- SnCaSr2Te2Se2 [No. 10]: WC hole mass (harmonic mean over directions) 0.689 m_e, energy of mixing from Sr2CaSnTe4 and Sr2CaSnSe4 in the P2/m structure 46.25 meV/atom
- Na2AgAsS4 [I-4]: BEEF-vdW volume 23.9 Å³/atom
- SnAg2MgS4 [No. 121]: PET-OMAD-S (machine-learned potential) shear modulus (Hill average) 17.56 GPa, Young's modulus (Hill average) 47.76 GPa, elastic constant C11 69.65 GPa, elastic constant C12 50.20 GPa, elastic constant C13 49.73 GPa, elastic constant C33 72.76 GPa
- Mg2S3O [P21]: DFT (r2SCAN) mean distance from O to its nearest neighbour 1.756 Å, mean distance from S to its nearest neighbour 1.969 Å
- BiLu2SbO8 [No. 5]: BEEF-vdW mean electron mass 0.33 m_e
- PtCuAl [P-3m1]: DFT (r2SCAN) volume 13.6 Å³/atom
- half-Heusler SnPdHf: hybrid DFT (HSE06) calculated smallest direct gap 1.775 eV
- ordered Mg0.8Cd0.2Te [No. 119]: DFT (r2SCAN) (remark: doubtful: two programs disagree under PBEsol) mean linear thermal expansion coefficient at 300 K 4.782 10⁻⁶/K